Computed values

The (10-12) surface of Mn4FeGe3 [P-31m] (slab: large) was studied in BEEF-vdW, on RPBE's structures, where its adsorption energy ΔE_O calculated with the BEEF-vdW functional equals -0.74 eV.
Within BEEF-vdW, on RPBE's structures, a (311)-oriented surface of orthorhombic Ga2Ta [Cmmm, orthorhombic] (slab: large) is found to have an adsorption energy ΔE_O calculated with the BEEF-vdW functional of -1.18 eV.
A (100)-oriented surface of B1 ScSb was studied in BEEF-vdW, on RPBE's structures, where its adsorption energy ΔE_O calculated with the BEEF-vdW functional equals -0.51 eV.
The (0001) surface of Ti2Ge [P-62m] (slab: large) was studied in BEEF-vdW, on RPBE's structures, where its adsorption energy ΔE_O calculated with the BEEF-vdW functional equals -3.47 eV.
Within BEEF-vdW, on RPBE's structures, a (110)-oriented surface of cubic Ga4Mn [Im-3m, cubic] is found to have an adsorption energy ΔE_O calculated with the BEEF-vdW functional of -0.44 eV.
A (100-1)-oriented surface of monoclinic Al4Fe3Mn2 [C2/m, monoclinic] (slab: large) was studied in BEEF-vdW, on RPBE's structures (remark: relaxed again into space group I4/mmm), where its adsorption energy ΔE_O calculated with the BEEF-vdW functional equals -1.18 eV, its BEEF-vdW adsorption energy of OOH equals 2.86 eV and its BEEF-vdW adsorption energy of O relative to that of OOH equals -4.04 eV.
A (001)-oriented surface of tetragonal MoZrN [P4/nmm, tetragonal] was studied in BEEF-vdW, on RPBE's structures, where its adsorption energy ΔE_O calculated with the BEEF-vdW functional equals 0.31 eV.
Within BEEF-vdW, on RPBE's structures, the (001) surface of B19 TiPt [Pmma] is found to have an adsorption energy ΔE_O calculated with the BEEF-vdW functional of -2.02 eV.